[DFT (r2SCAN)] Cu₂₁OTe₁₆ (space group #1): magnetic moment = 0.0 μB per atom
[r2SCAN+rVV10] NaAlTe₃ (space group #62): magnetic moment = 0.0 μB per atom
[r2SCAN+rVV10] PdGeTe (space group P213): magnetic moment = 0.0 μB per atom
[r2SCAN+rVV10] Ag3O (space group P-31m): magnetic moment = 0.0 μB per atom